Simulation summary

Au2Sb3Xe2F19 (P-1) by r2SCAN+rVV10 -> n-type DOS effective mass 16 m₀, electron effective density of states (Nc) at 300 K 1.5e+21 cm⁻³, splitting between the lowest and second-lowest conduction bands 2.15 eV, hole mass 6.7 m₀, hole DOS effective mass 10 m₀, VB effective density of states at 300 K 8.1e+20 cm⁻³
ZnSrF5 (C2/c) by r²SCAN -> n-type DOS effective mass 16 m₀, electron effective density of states (Nc) at 300 K 1.7e+21 cm⁻³, CB1–CB2 separation within the CBM spin channel 0.00 eV, hole mass 4.7 m₀, hole DOS effective mass 11 m₀, VB effective density of states at 300 K 8.5e+20 cm⁻³
Cr2AlNaO8 (C2/m) by r²SCAN -> n-type DOS effective mass 3.8 m₀, electron effective density of states (Nc) at 300 K 1.9e+20 cm⁻³, splitting between the lowest and second-lowest conduction bands 0.25 eV, hole mass 2.2 m₀, hole DOS effective mass 3.6 m₀, VB effective density of states at 300 K 1.7e+20 cm⁻³
Fe4OF6 (C2/c) by r2SCAN+U -> n-type DOS effective mass 0.57 m₀, electron effective density of states (Nc) at 300 K 1.1e+19 cm⁻³, CB1–CB2 separation within the CBM spin channel 0.86 eV, hole DOS effective mass 42 m₀, VB effective density of states at 300 K 6.8e+21 cm⁻³, energy separation to the next valence band of the same spin 0.00 eV